First-principles data

Calculations on KGeTe3 in P-1 with r2SCAN+rVV10 yield a ΔHf of -0.47 eV/atom.

With r²SCAN, we obtain for the lithium samarium europium oxide LiSmEu2O4 in Pnma a ΔHf of -3.04 eV/atom.

With r2SCAN+rVV10, we obtain for the rhodium vanadium telluride RhV2Te6 in C2/m a ΔHf of -0.42 eV/atom.

Calculations on Ba2Hg(BO3)2 in C2/m with r²SCAN yield a ΔHf of -2.49 eV/atom.

With r²SCAN, we obtain for CuMn2S4 in Fd-3m a ΔHf of -0.79 eV/atom.

With r2SCAN+rVV10, we obtain for ZrI5 in P-1 a ΔHf of -0.82 eV/atom.

Calculations on the Cr-Fe-Co compound CrFeCo6 in P-6m2 with r²SCAN yield a ΔHf of 0.12 eV/atom.

Calculations on the Ta-Rh-Au-Zn compound TaRhAuZn in P4mm with r²SCAN yield a ΔHf of -0.36 eV/atom.

Calculations on the sodium thallium tin chloride NaTl2SnCl5 in Cmc2_1 with r2SCAN+rVV10 yield a ΔHf of -1.36 eV/atom.

With r2SCAN+rVV10, we obtain for the cesium platinum sulfide CsPt2S3 in R-3m a ΔHf of -0.82 eV/atom.

Calculations on C16H15N3OS in P-1 with r2SCAN+rVV10 yield a ΔHf of -0.05 eV/atom.

With r2SCAN+U, we obtain for LiNi2TeO6 in R3 a ΔHf of -1.35 eV/atom.

Calculations on the rhodium niobium germanide Rh2NbGe in I4/mmm with r²SCAN yield a ΔHf of -0.56 eV/atom.

With r2SCAN+rVV10, we obtain for C15H13N3O2 in P-1 a ΔHf of -0.13 eV/atom.

With r²SCAN, we obtain for the La-Zn-Al compound LaZn2Al6 in P4/mmm a ΔHf of -0.20 eV/atom.

With r2SCAN+rVV10, we obtain for La5SiBi2 in Pnma a ΔHf of -0.94 eV/atom.

With r²SCAN, we obtain for the scandium zinc silicide ScZnSi in Pnma a ΔHf of -0.59 eV/atom.

Calculations on Ca2Ni3PdGe4 in P-4m2 with r²SCAN yield a ΔHf of -0.57 eV/atom.

Calculations on the lanthanum iridium gold carbide La2IrAuC in P4/mmm with r²SCAN yield a ΔHf of -0.72 eV/atom.

With r2SCAN+rVV10, we obtain for RbAt2F in P4/mmm a ΔHf of -1.37 eV/atom.

Calculations on C2H8MnN10 in P21 with r2SCAN+rVV10 yield a ΔHf of 0.02 eV/atom.

With r²SCAN, we obtain for the Sc-Rh-Al compound Sc5Rh4Al in P4/mmm a ΔHf of -0.95 eV/atom.

With r2SCAN+U, we obtain for the lanthanum copper palladium oxide LaCu3Pd4O12 in Im-3 a ΔHf of -1.08 eV/atom.

Calculations on the radium cerium platinum oxide Ra2CePtO6 in Fm-3m with r²SCAN yield a ΔHf of -2.58 eV/atom.